{"formula": "C13H16O4S2", "sg": "P2_1, no. 4", "xc": "HSE06", "computed least direct gap [eV]": 5.37, "computed band gap with spin-orbit coupling [eV]": 5.36}